According to r2SCAN, Cu substituting for Ni at the Σ9 (221)[1-10] symmetric tilt grain boundary in CsCl-type NiAl (substituting on the most open Ni site, one solute atom per 0.74 nm²) (remark: not checked against measurements) has a ΔE_seg from a substitutional site in bulk NiAl (negative = attractive) of -0.14 eV.